wurtzite InSb (P63mc), under 1 GPa | MACE-MPA-0 (machine-learned potential) | relative enthalpy (rocksalt structure taken as zero) -81.69 meV/atom
SnS (P63mc), under 1.5 GPa | HSE06 (remark: doubtful: it includes the strain energy of another functional's geometry) | relative enthalpy (rocksalt structure taken as zero) 171.3 meV/atom
GeSe (P63/mmc), under 2 GPa | N12 (remark: doubtful: it includes the strain energy of another functional's geometry) | relative enthalpy (rocksalt structure taken as zero) 67.43 meV/atom